DFT results

1. BiSbSeTe₂ (space group R3m), 2D form, 2-layer slab: PBE+D3 (remark: doubtful) ionisation energy 4.97 eV
2. CdZnS2 (space group R3m), (11-20) surface, 5.9 Å film: HSE06 ionisation energy 6.73 eV